{"compound": "Ti2Ag", "system": "slab cut parallel to the (001) plane, about 12 Å thick, with Zr for the outermost Ti", "method": "r²SCAN", "near-Fermi-level density of states (DOS, window half-width ≈ 0.2 eV) [states/eV per atom]": 0.964}
{"compound": "trigonal NbMoCN", "space_group": "#156", "system": "P incorporated on the N sublattice (next to 6 Mo), 1 in 8", "method": "GGA-PBE", "cell length a [Å]": 2.985, "cell parameter along the c axis [Å]": 11.56, "⟨dNN⟩ (dopant site, 6-fold coordination) [Å]": 2.361, "volume change per atom [%]": 3.016}
{"compound": "(11-20) rhombohedral Al2CS surface", "space_group": "#160", "system": "3.4 Å film", "method": "GGA-PBEsol", "E_vac − E_CBM [eV]": 3.05}
{"compound": "(100) tetragonal Mg3F2Br4 surface", "space_group": "#139", "system": "11.8 Å film", "method": "MACE-MPA-0 (machine-learned potential)", "specific surface energy [J m⁻²]": 0.10}
{"compound": "rhombohedral GaSbSe2Te", "space_group": "#160", "system": "two-dimensional structure, 1 layer", "method": "MACE-MPA-0+D3(BJ) (machine-learned potential)", "formation energy [eV atom⁻¹]": -0.23}
{"compound": "(001) CrB-type calcium monosilicide surface", "system": "9.7 Å film", "method": "PET-OMat-S (machine-learned potential)", "specific surface energy [J m⁻²]": 0.84}
{"compound": "cristobalite-type germania", "space_group": "#92", "system": "Al incorporated on the Ge sublattice, 1 in 8", "method": "PBE+D3", "remark": "doubtful: it includes the strain energy of another functional's geometry", "ΔE_sub [eV]": -0.93}
{"compound": "rhombohedral ordered AlP0.8As0.2", "space_group": "#160", "method": "GGA-PBE", "aggregate shear-wave velocity VS [km s⁻¹]": 4.193, "Debye temperature from elastic wave velocities [K]": 500.0}
{"compound": "trigonal magnesium plumbide", "space_group": "#164", "system": "neutral Mg self-interstitial, 27-atom cell", "method": "r²SCAN", "near-Fermi-level density of states (DOS, window half-width ≈ 0.4 eV) [states/eV per atom]": 0.380}
{"compound": "SiGe", "space_group": "Pmma", "system": "(001) surface, 11.1 Å film, hydrogen-capped", "method": "LDA", "E_vac − E_CBM [eV]": 3.87}
{"compound": "tetragonal WIrO6", "space_group": "#123", "system": "neutral O vacancy (next to 2 Ir), 32-atom cell", "method": "GGA-PBEsol", "near-Fermi-level density of states (DOS, window half-width ≈ 0.4 eV) [states/eV per atom]": 0.494}
{"compound": "(11-20) rhombohedral In2SbBi surface", "space_group": "#160", "system": "7.2 Å film", "method": "GGA-PBE", "specific surface energy [J m⁻²]": 0.31}
{"compound": "(110) orthorhombic ordered TiGa0.5Al0.5 surface", "space_group": "#47", "system": "4.6 Å film", "method": "GGA-PBE", "remark": "doubtful: it includes the strain energy of another functional's geometry", "specific surface energy [J m⁻²]": 1.68}
{"compound": "NbRu2Al", "space_group": "Fm-3m", "system": "Ti substituting for Nb, 1 in 8", "method": "r²SCAN", "ΔE_sub [eV]": -0.61}
{"compound": "orthorhombic palladium disulfide", "system": "two-dimensional structure, 1 layer", "method": "rVV10", "average nearest-neighbor distance [Å]": 2.204, "thickness between the outermost atoms [Å]": 1.312, "cell length a [Å]": 5.507, "unit-cell parameter b [Å]": 5.614}
{"compound": "cubic NiZrF6", "space_group": "#225", "system": "In incorporated on the Ni sublattice, 1 in 4", "method": "r²SCAN+rVV10", "remark": "doubtful: the moment doesn't fit the electron count, so bands are partly filled on this k-mesh", "calculated maximum bandgap in the neighbourhood of the Fermi energy [eV]": 2.347, "calculated E_gap (HOMO-LUMO) [eV]": 0.000}
{"compound": "Sb2Se2Te", "space_group": "R3m", "system": "sheet, 2 layers", "method": "PBE+D3(BJ)", "energy of cleavage [J m⁻²]": 0.48}
{"compound": "trigonal ordered Sn0.125Ge0.875", "space_group": "#156", "system": "In incorporated on the Sn sublattice, 1 in 4", "method": "LDA", "remark": "doubtful", "net μ_spin per cell [Bohr magnetons]": 0.129, "max. atomic spin moment ms [Bohr magnetons]": 0.023}
{"compound": "cubic boron antimonide", "system": "Ga incorporated on the B sublattice, 1 in 27", "method": "GGA-PBEsol", "ΔE_sub [eV]": 0.29}
{"compound": "zinc-blende GaAs", "space_group": "F-43m", "system": "(110) surface, 12.2 Å film", "expt.": "bulk GaAs (cubic, F-43m): band gap 1.4 eV (298 K)", "method": "GGA-PBE", "calculated Eg (direct) [eV]": 0.862}
{"compound": "monoclinic In6Se5S", "space_group": "#8", "method": "r²SCAN+D3(BJ)", "directional harmonic mean hole mass ⟨1/mh*⟩⁻¹ [m_e]": 0.247}
{"compound": "tetragonal BaSrZr2O6", "space_group": "#121", "method": "PBE0", "calculated bandgap [eV]": 5.85}
{"compound": "W2S3Se", "space_group": "P3m1", "system": "neutral Se-on-S antisite (site 2 of 3), 24-atom cell, from the pure elements", "method": "LDA", "remark": "doubtful: it includes the strain energy of another functional's geometry", "formation enthalpy [eV]": 0.62}
{"compound": "(010) orthorhombic LiAg3Pd2H4 surface", "space_group": "#38", "system": "6.9 Å film", "method": "r²SCAN", "work function [eV]": 4.50}
{"compound": "Bi2BrI2Cl3", "system": "two-dimensional structure", "method": "MS2", "remark": "doubtful: it includes the strain energy of another functional's geometry", "formation energy [eV atom⁻¹]": -0.82}
{"compound": "tetragonal RuNiAl2", "space_group": "#123", "system": "neutral Ni vacancy, under -3% of biaxial strain in the (001) plane, 32-atom cell", "method": "GGA-PBEsol", "mean outward relaxation of the nearest neighbours around the defect [Å]": -0.040, "largest displacement of a host atom [Å]": 0.052}
{"compound": "tetragonal Ba4Zr2HfPbO12", "space_group": "#139", "method": "GGA-PBE", "volume [A^3/atom]": 15.3}
{"compound": "trigonal TaSn2S5Se", "space_group": "#156", "method": "r²SCAN+D3(BJ)", "cell length a [Å]": 3.584, "cell parameter along the c axis [Å]": 17.93}
{"compound": "monoclinic ordered AlAs0.5P0.5", "space_group": "#11", "method": "PET-OMAD-S (machine-learned potential)", "formation energy [eV atom⁻¹]": -0.23}
{"compound": "(010) orthorhombic PbSnS2 surface", "space_group": "#38", "system": "8.2 Å film", "method": "r²SCAN", "specific surface energy [J m⁻²]": 0.28}
{"compound": "Si2CGe", "space_group": "Pmm2", "system": "neutral Ge vacancy, 32-atom cell", "method": "GFN1-xTB (tight binding)", "near-Fermi-level density of states (DOS, window half-width ≈ 0.4 eV) [states/eV per atom]": 0.243}
{"compound": "(110) MgAgAs-type TiPtGe surface", "system": "8.3 Å film", "method": "GGA-PBE", "VBM depth below vacuum [eV]": 4.03}